Computed values

[DFT (r2SCAN)] MgHf2N in R-3m, started as R-3m: density of states within about 0.2 eV of the Fermi energy = 0.508 states/eV per atom, ⟨vF⟩ = 3.914 10⁵ m/s
[DFT (r2SCAN)] Cu4AgAl5 in P4/mmm, +1.2% uniaxial strain along [110]: density of states within about 0.2 eV of the Fermi energy = 0.285 states/eV per atom